ZrSSe on Mo0.25W0.75Te2 | HSE06 with r2SCAN's spin-orbit shift (remark: unreliable, as it has next to no gap) | calculated lower sheet's gap 1.22 eV | calculated upper sheet's gap 1.38 eV